First-principles data

Au3CuIn (Pmmn, #59) / PET-MAD-S 1.6 (machine-learned potential) (remark: without LO-TO splitting) / highest Γ-point phonon frequency 190 cm^-1
Zn2Si33C35 (P1, #1), close pair / r2SCAN meta-GGA / computed maximum bandgap in the neighbourhood of the Fermi energy 2.007 eV / computed highest occupied to lowest unoccupied eigenvalue gap 0.000 eV
Ba3Mg2 (101) surface (P4/mmm, #123), 8.4 Å film / HSE06 hybrid DFT / electronic density of states near the Fermi level (within about 0.2 eV) 1.077 states/eV per atom
FrMnSb (P4/nmm, #129), neutral Mn vacancy (V_Mn), 24-atom cell, from the pure elements / HSE06 hybrid DFT (remark: doubtful: it includes the strain energy of another functional's geometry) / ΔEf 2.45 eV
RuPS (P21/c) / r2SCAN meta-GGA / computed maximum bandgap in the neighbourhood of the Fermi energy 0.690 eV / computed highest occupied to lowest unoccupied eigenvalue gap 0.690 eV
thortveitite (Sc2Si2O7), Mn dopant on a Sc site (Mn_Sc), 1 in 6 / HLE17 (remark: doubtful) / computed maximum bandgap in the neighbourhood of the Fermi energy 2.269 eV
D022 NbPd3 / HSE12s / electronic density of states near the Fermi level (within about 0.4 eV) 0.373 states/eV per atom
V4Cr4Mo (Cm, #8) / r2SCAN meta-GGA / volume 12.6 Å³ per atom